Calculated properties

We ran MACE-MPA-0 (machine-learned potential) on CuRhF6 (P-31c) and found that its bulk modulus is 35 GPa.

When trigonal C<sub>5</sub>MoSi<sub>2</sub>Ti<sub>2</sub> (P3m1) (P3m1 ordered phase, 12% dissimilar pairs) is calculated with PET-MAD-S 1.6 (machine-learned potential), the bulk modulus is 185 GPa.

When tetragonal ordered Ge<sub>0.5</sub>Sn<sub>0.5</sub>Pb<sub>2</sub>C<sub>2</sub> (I-4) is calculated with PET-OMat-S (machine-learned potential), the bulk modulus is 73 GPa.

When GeSi8C (R3m) is calculated with PET-OMAD-S (machine-learned potential), the bulk modulus is 95 GPa.

When hexagonal Al<sub>2</sub>Ni<sub>4</sub>ScZr (P-6m2) is calculated with HSEsol, the bulk modulus is 151 GPa.

We ran PET-MAD-S 1.6 (machine-learned potential) on BeZn5Se2Te4 (P3m1) and found that its bulk modulus is 52 GPa.

We ran PET-OMAD-S (machine-learned potential) on tetragonal ordered BaMg<sub>0.75</sub>Cd<sub>0.25</sub> (P4/mmm) and found that its bulk modulus is 18 GPa.

When tetragonal OsPd<sub>4</sub>Sc<sub>5</sub> (P4/mmm) is calculated with r²SCAN, the bulk modulus is 129 GPa.

We ran PBEsol on tetragonal CoCuY<sub>2</sub> (P4/mmm) (remark: not the ground state) and found that its bulk modulus is 83 GPa.

When tetragonal HfMnPd (I4mm) is calculated with r²SCAN (remark: not the ground state), the bulk modulus is 130 GPa.

We ran PET-OMat-S (machine-learned potential) on tetragonal Ni<sub>8</sub>V (I4/mmm) and found that its bulk modulus is 204 GPa.

When Tl2PbSe3 (C2/m) is calculated with PET-OMAD-S (machine-learned potential), the bulk modulus is 46 GPa.

We ran PBEsol on hexagonal O<sub>9</sub>PbSi<sub>4</sub> (P-6c2) and found that its bulk modulus is 143 GPa.

We ran Stillinger-Weber (force field) on tetragonal ordered ZnSe<sub>0.2</sub>Te<sub>0.8</sub> (I-4) and found that its bulk modulus is 62 GPa.

We ran PBEsol on tetragonal Pd<sub>5</sub>Sn<sub>2</sub> (P4/mmm) and found that its bulk modulus is 158 GPa.

When rhombohedral Fe<sub>3</sub>Pd<sub>4</sub> (R3) is calculated with EAM (force field), the bulk modulus is 184 GPa.